Computed values

Task: estimate the r2SCAN+rVV10 result for amorphous Sb31Se69.
Answer: mean Born charge (Sb) 2.90 e and mean Born charge (Se) -1.30 e